Simulation summary

- RhAsTe(010) slab (space group No. 29), 12.3 Å film: HSE06 surface energy σ 0.77 J/m²
- Si₂CGe(010) slab (space group No. 12), 8.8 Å film: MACE-MPA-0 (machine-learned potential) surface energy σ 0.74 J/m²